TiMoWO9 [P4mm] / HISS / magnetization M 0.17 μB per atom
RbSbV₂O₆ [I4̄2m] / WC / magnetization M 0.19 μB per atom